{"formula": "U4Co3PtSn2", "sg": "Amm2", "xc": "DFT-PBEsol", "magnetization M [μ_B/atom]": 0.37}
{"formula": "CaMg2MnSe4", "sg": "Fmmm", "case": "As substituting for Se (next to 1 Ca, 4 Mg and 1 Mn), 1 out of 16", "xc": "DFT-HSE06", "remark": "doubtful: it includes the strain energy of another functional's geometry", "substitution energy [eV]": 2.47}
{"formula": "Ta2VW3", "sg": "P4/mmm", "xc": "MS-B86bl", "DOS within ~0.4 eV of E_F [states/eV per atom]": 0.781}
{"formula": "ScGe", "case": "(001) film, about 10 Å thick, with Lu for the outermost Sc", "xc": "DFT-PBEsol", "mean NN distance [angstrom]": 2.721, "thickness between the outermost atoms [angstrom]": 7.808, "substituent–host nearest-neighbor distance in the film [angstrom]": 2.757}
{"formula": "Ag12In2Sn", "sg": "I4/m", "xc": "DFT (LDA)", "remark": "doubtful: it includes the strain energy of another functional's geometry", "formation energy per atom [eV/atom]": -0.01}
{"formula": "Al2InGa3As2Sb4", "sg": "C2", "xc": "DFT-HSE06", "DOS within ~0.4 eV of E_F [states/eV per atom]": 0.322}
{"formula": "yttrium iodide", "case": "neutral vacancy on the I sublattice (2-fold site) in a sheet, 32 atoms per supercell", "xc": "DFT (LDA)", "CBM depth below vacuum [eV]": 4.14}
{"formula": "Sr3TiO5", "sg": "I4/mcm", "case": "V substituting for Ti, 1 in 4", "xc": "EV93", "net spin magnetisation per cell [μB]": 1.002, "largest atomic spin magnetic moment [μB]": 0.878}